Calculated properties

When Ga4Co3Mn (P4/mmm, #123) (uniaxial strain ε = +1% along [001]) is calculated with PET-OMat-S (machine-learned potential) (remark: doubtful: it relaxed to a cell whose proportions differ from the given one's by over 8%), the average volume per atom is 12.4 Å³/atom.
When InCuC4N4 (P-43m, #215) is calculated with PBEsol, the average volume per atom is 21.8 Å³/atom.